Calculated properties

formula  system  method  remark  shift of the Fermi level relative to the conduction band edge due to spin-orbit coupling (rigid-band undoped host, same electron count) [eV]
Nb-doped ZnO (P63mc, 2.08% of Zn sites substituted, 8.8×10²⁰ cm⁻³)  periodic array of neutral dopants, at the undoped r2SCAN lattice, site symmetry m  r²SCAN  not checked against measurements; another form is close in energy, and other methods may prefer it  0.000